{"compound": "oxygen vacancy in low-density amorphous InGaZnO4 (5.24 g/cm³)", "system": "168-atom sample no. 5", "method": "HSE06 + transition-state theory with r2SCAN prefactors", "remark": "a learned potential made the glass; not checked against measurements; corrected for the glass's own relaxation", "log10 D_eff [cm²/s] (T = 100 °C, EF = CBM, trapping at q = 0)": -28.1, "log10 D_eff [cm²/s] (T = 200 °C, EF = CBM, trapping at q = 0)": -22.1, "log10 D_eff [cm²/s] (T = 300 °C, EF = CBM, trapping at q = 0)": -18.2, "log10 D_eff [cm²/s] (T = 400 °C, EF = CBM, trapping at q = 0)": -15.5}